Computed values

DD-RSH-CAM gives Ba-site Ag (AgBa) in tetragonal TiBaO₃ (remark: the perfect host is probably unstable at 0 K; this method missed its lab check) a maximum stable charge state, q_max of 1 e and a minimum stable charge state of -1 e.
HSE predicts that Zr-site Sr (SrZr) in ordered Hf₀.₅Zr₀.₅O₂ (Cmmm) (remark: a further charge may be stable) has a maximum stable charge state, q_max of 1 e and a minimum stable charge state of -2 e.
r2SCAN with HSE06 band edges predicts that B on Se's site in Zn4SeS3 (P-43m) (an ordered alloy) (remark: a charge may not be stable) has a maximum stable charge state, q_max of 5 e.
r2SCAN with HSE06 band edges gives Al-site vanadium in ordered AlSb₀.₁₂₅As₀.₈₇₅ (F-43m) (ordered alloy, 16e site, 3 As + 1 Sb neighbours at a mean 2.49 Å) (remark: this method missed its lab check) a maximum stable charge state, q_max of 1 e and a minimum stable charge state of 0.00 e.
r2SCAN with HSE06 band edges predicts that In-site Ta (TaIn) in ordered In₀.₂₅Al₀.₇₅As (P-43m) (chemically ordered alloy) has a maximum stable charge state, q_max of 2 e and a minimum stable charge state of 0.00 e.